First-principles data

Q: What does PBEsol give for Ca2PbTe3 (#164)?
A: The bulk modulus is 42 GPa.

Task: estimate the PBEsol result for Zr2Ti2C3 (#166).
Answer: bulk modulus 168 GPa